formula	space group	theory	specific surface energy [J/m^2]
(110) Nb6Si5 surface	Ibam	DFT (r2SCAN)	2.11